First-principles data

Within r2SCAN+rVV10 with HSE06 band edges, a film of InOF(101) [Fddd] on KDyS₂(101̄4) [R3̄m] (remark: 4f levels left out) is found to have a valence band offset Ev(InOF) − Ev(KDyS₂) of -2.40 eV and a conduction band offset Ec(InOF) − Ec(KDyS₂) of -2.42 eV. a TaO₂(100) [P4₂/mnm]/AlF₃(011̄2) [R3̄c] Schottky contact was studied in r2SCAN+rVV10 with HSE06 band edges (remark: this method failed a lab check: a barrier's change between two metals on one substrate), where its ΦBn equals 3.99 eV and its ΦBp equals 6.76 eV. a Ti₂AlC(0001) [P6₃/mmc]/RbSmO₂(0001) [R3̄m] stack was studied in r2SCAN+rVV10, where its shortest film–substrate distance equals 4.14 Å and its dipole-induced potential shift at the interface equals 3.12 eV. Cmcm SnSe(010) on P42/mnm SnO2(100) was studied in r2SCAN+rVV10 with HSE06 band edges, where its valence band offset Ev(SnSe) − Ev(SnO₂) equals 3.50 eV and its conduction band offset Ec(SnSe) − Ec(SnO₂) equals 1.14 eV. a film of MgS(100) [Fm3̄m] on Sr₂Si(001) [Pnma] was studied in r2SCAN+rVV10 with HSE06 band edges, where its valence band offset Ev(MgS) − Ev(Sr₂Si) equals -2.35 eV and its conduction band offset Ec(MgS) − Ec(Sr₂Si) equals 0.690 eV. monolayer PtSe₂ stacked on monolayer PdSe₂ was studied in r2SCAN+rVV10, where its areal binding energy equals 15.6 meV Å⁻², its interlayer distance d equals 3.26 Å and its interface dipole (ID) equals 0.0417 eV. a film of Cu₂CdSnTe₄(101) [I4̄2m] on GeSe(001) [Pnma] was studied in r2SCAN+rVV10 with HSE06 band edges, where its valence band offset Ev(Cu₂CdSnTe₄) − Ev(GeSe) equals -0.00773 eV and its conduction band offset Ec(Cu₂CdSnTe₄) − Ec(GeSe) equals -0.827 eV. Within r2SCAN+rVV10, P63/mmc Ru(0001) on Fm-3m LaSb(100) is found to have a work of separation of 2.55 J m-2, a shortest film–substrate distance of 2.68 Å and a contact potential of 1.20 eV. Within r2SCAN+rVV10, a La₂Pd₂O₅(100) [P4₂/m]/CuInSe₂(101) [I4̄2d] stack is found to have a work of separation of 1.18 J m-2, a shortest film–substrate distance of 2.06 Å and a dipole-induced potential shift at the interface of -1.52 eV. P63/mmc NbSe2(0001) on P21/c Ba2TiO4(010) was studied in r2SCAN+rVV10 (remark: this method failed a lab check: work of separation), where its work of separation equals 0.338 J m-2. a film of Rb₂PtCl₆(110) [Fm3̄m] on GaAs(110) [F4̄3m] was studied in r2SCAN+rVV10 with HSE06 band edges, where its valence band offset Ev(Rb₂PtCl₆) − Ev(GaAs) equals -1.60 eV and its conduction band offset Ec(Rb₂PtCl₆) − Ec(GaAs) equals 0.110 eV. a HfB₂(112̄0) [P6/mmm]/SiO₂(001) [I4̄2d] stack, lattice match 3 was studied in r2SCAN+rVV10, where its shortest film–substrate distance equals 1.40 Å. Within r2SCAN+rVV10, a Pt₅Se₄(001) [P2₁/c]/Ag₂O(110) [Pn3̄m] stack (remark: this method failed a lab check: work of separation) is found to have a work of separation of 1.20 J m-2. a CsAu(100) [Pm3̄m]/Pb₂ZrTiO₆(110) [I4mm] [perovskite (100)] stack was studied in r2SCAN+rVV10, where its work of separation equals 0.590 J m-2, its shortest film–substrate distance equals 2.98 Å and its dipole-induced potential shift at the interface equals -2.69 eV. ErYAl₂O₆ (Pmc2₁) was studied in r²SCAN (remark: 4f moments left out), where its magnetic moment equals 0.00 Bohr magnetons per atom. Within r2SCAN+rVV10, R-3m KHoS2(10-14) on R-3 ZnPtF6(01-12) is found to have a work of separation of 0.431 J m-2, a shortest film–substrate distance of 2.28 Å and a dipole-induced potential shift at the interface of -1.46 eV. a CdZnTe₂(112) [P4̄m2] [zincblende (110)]/HfO₂(110) [Fm3̄m] stack was studied in r2SCAN+rVV10, where its work of separation equals 0.790 J m-2, its shortest film–substrate distance equals 1.87 Å and its dipole-induced potential shift at the interface equals 1.53 eV. a CdS(110) [F4̄3m]/Bi₂Sn₂O₇(110) [Fd3̄m] stack was studied in r2SCAN+rVV10, where its work of separation equals 0.605 J m-2, its shortest film–substrate distance equals 2.27 Å and its dipole-induced potential shift at the interface equals 0.416 eV. LaOCl on phosphorene was studied in r2SCAN+rVV10 with HSE06 band edges (remark: this method failed a lab check: barrier for holes), where its valence band offset Ev(phosphorene) − Ev(LaOCl) equals 2.67 eV. a Pt₃Si(101̄) [C2/m]/Au(111) [Fm3̄m] stack was studied in r2SCAN+rVV10, where its work of separation equals 2.37 J m-2, its shortest film–substrate distance equals 2.38 Å and its contact potential equals -0.0664 eV. a film of AgAlO₂(101̄0) [P6₃/mmc] on BaTiO₃(110) [P4mm] was studied in r2SCAN+rVV10 with HSE06 band edges, where its valence band offset Ev(AgAlO₂) − Ev(BaTiO₃) equals 1.51 eV and its conduction band offset Ec(AgAlO₂) − Ec(BaTiO₃) equals 1.10 eV. an InI(111) [Cmcm]/AgInS₂(110) [I4̄2d] stack was studied in r2SCAN+rVV10, where its work of separation equals 0.519 J m-2, its shortest film–substrate distance equals 2.85 Å and its dipole-induced potential shift at the interface equals -0.590 eV. a HgF₂(100) [Fm3̄m]/Cu₂ZnSnS₄(100) [I4̄] stack was studied in r2SCAN+rVV10, where its work of separation equals 1.82 J m-2, its shortest film–substrate distance equals 1.97 Å and its dipole-induced potential shift at the interface equals 1.70 eV. Within r²SCAN, PrRh₂Si₂ (I4/mmm) is found to have a modulus of rigidity of 89 GPa and a Young's modulus of 222 GPa. a film of Mg₂Sn(110) [Fm3̄m] on K₂MgH₄(001) [I4/mmm], lattice match 2 was studied in r2SCAN+rVV10 with HSE06 band edges, where its valence band offset Ev(Mg₂Sn) − Ev(K₂MgH₄) equals 2.28 eV and its conduction band offset Ec(Mg₂Sn) − Ec(K₂MgH₄) equals -2.28 eV. the junction between In₀.₇₅Al₀.₂₅As₀.₇₅P₀.₂₅ and Al₀.₆₂₅In₀.₃₇₅As, coherently strained to (110)-oriented InP was studied in HSE06 with spin–orbit coupling, where its conduction band offset Ec(In₀.₃₇₅Al₀.₆₂₅As) − Ec(In₀.₇₅Al₀.₂₅As₀.₇₅P₀.₂₅) equals 0.328 eV, its valence band offset Ev(In₀.₇₅Al₀.₂₅As₀.₇₅P₀.₂₅) − Ev(In₀.₃₇₅Al₀.₆₂₅As) equals 0.105 eV, its calculated Eg(In₀.₇₅Al₀.₂₅As₀.₇₅P₀.₂₅) equals 1.13 eV and its calculated Eg(In₀.₃₇₅Al₀.₆₂₅As) equals 1.56 eV. a ZnS(101̄0) [P6₃mc] [4H polytype]/CuSbS₂(001) [Pnma] stack was studied in r2SCAN+rVV10, where its work of separation equals 0.616 J m-2, its shortest film–substrate distance equals 2.26 Å and its dipole-induced potential shift at the interface equals 0.453 eV. Within r2SCAN+rVV10 with HSE06 band edges, a film of ZrO₂(110) [Pca2₁] on Al₂O₃(011̄2) [R3̄c] is found to have a valence band offset Ev(ZrO₂) − Ev(Al₂O₃) of 0.716 eV and a conduction band offset Ec(ZrO₂) − Ec(Al₂O₃) of -1.98 eV. Within r2SCAN with HSE06 band edges, Cd on Ge(111) is found to have a ΦBn of 0.660 eV and a ΦBp of -0.00759 eV. SrP₃ (C2/m) was studied in HSE06 with spin-orbit coupling where it matters, at 300 K, where its m*_DOS,e (HSE06) equals 0.55 m₀. Within r2SCAN+rVV10, Fm-3m K2SiF6(111) on Fd-3m Si(111), fit 3 is found to have a shortest film–substrate distance of 3.17 Å. I-43d Y2C3(100) on Pm-3m LaZn(100) was studied in r2SCAN+rVV10, where its work of separation equals 2.16 J m-2, its shortest film–substrate distance equals 2.50 Å and its contact potential equals 0.741 eV.